Simulation summary

Calculations on V3ZrS3Se5 in Cm, no. 8 (fixed Hf3ZrS3Se5 cell) with PBEsol+DMFT yield a max. long-lived d moment (PM state) of 1.287 μB, a largest unscreened (instantaneous) d-shell local moment of 2.078 μB and a quasi-particle mass in units of the bare band mass of 2.267.
With PBEsol+DMFT, we obtain for TiSe (titanium selenide) in Pnma, no. 62 (-1.6% strain applied along the [001] axis) a max. long-lived d moment (PM state) of 0.243 μB, a largest unscreened (instantaneous) d-shell local moment of 1.635 μB and a quasi-particle mass in units of the bare band mass of 1.348.
Calculations on Li2NbVS4 (lithium niobium vanadium sulfide) in P-6m2, no. 187 with PBEsol+DMFT yield a max. long-lived d moment (PM state) of 0.097 μB and a largest unscreened (instantaneous) d-shell local moment of 1.833 μB.
Calculations on Co3Cu3Sn2 intermetallic in Pmmm, no. 47 (+1% strain applied along the [010] axis) with PBEsol+DMFT yield a max. long-lived d moment (PM state) of 0.821 μB, a largest unscreened (instantaneous) d-shell local moment of 1.529 μB and a quasi-particle mass in units of the bare band mass of 2.154.